Simulation summary

- CuIn2Ge2N5 (Pbcn, no. 60): r²SCAN mass density 6.25 g cm⁻³, signed distance to the hull of all other phases (positive above) 58 meV/atom, crystal binding energy relative to isolated atoms 4.10 eV per atom
- MnPdTeO6 (P312, no. 149): r2SCAN+U mean atomic volume 11.3 Å3/atom